In5AlP5As in Cm, neutral Al-on-In antisite (site 5 of 5), 36-atom cell / optB88-vdW / calculated widest gap near the Fermi level 0.702 eV / calculated gap between filled and empty levels 0.702 eV
Ta2CoAl3 in P63/mmc, (10-10) surface, 4.4 Å film / GGA-PBEsol / work function 4.13 eV
Eu₂H₃Br in P3̄m1, No. 164 / GGA-PBEsol / lattice constant a 3.964 Å / lattice constant c 6.882 Å / density 6.859 g/cm³ / mean distance to the nearest neighbour 2.477 Å / shortest distance between two atoms 2.310 Å
MgIn₂Se₄ in P4̄2m, No. 111 / HSE06 / calculated widest gap near the Fermi level 2.037 eV / calculated gap between filled and empty levels 2.037 eV
rhombohedral UCaO₄, neutral Ca-site vacancy, 24-atom simulation cell, with respect to the elemental phases / GGA-PBEsol / formation energy 10.16 eV
Ga₃As₂Sb in P31m, No. 157, (101̄0) slab, 6.2 Å slab / r²SCAN / mean distance to the nearest neighbour 2.475 Å / distance between the film's outermost nuclei 4.776 Å / shortest distance between two atoms 2.415 Å
NpAsS in P4/nmm, No. 129 / GGA-PBEsol / density of states within about 0.4 eV of the Fermi level 1.716 states/eV per atom / spin polarisation near the Fermi level 83.87 % / largest spin moment on one atom 3.219 μB
FeGe₂ in I4/mcm, No. 140, (100) slab, 5.8 Å slab / r²SCAN / work function 4.26 eV
AgPS₄ in P1̄, No. 2, Ge replacing P, site fraction 1/6 / rVV10 (remark: doubtful: the moment doesn't fit the electron count, so bands are partly filled on this k-mesh) / net spin moment of the cell 0.739 μB / largest spin moment on one atom 0.095 μB
PtPd₁₂Bi₃ in P4/mmm, No. 123, neutral Pd-site vacancy (site 3 of 5), 32-atom simulation cell, with respect to the elemental phases / MS0 (remark: doubtful: it includes the strain energy of another functional's geometry) / formation energy 0.61 eV
CsSrCaO₆I in R3, No. 146 / GGA-PBEsol (remark: doubtful: two programs disagree under PBEsol) / hole mass (harmonic mean over directions) 3.452 m_e
NiTeS in P3m1, No. 156, free-standing 2D crystal, 2 ML / HSE06+D3(BJ) (remark: doubtful) / work function 4.32 eV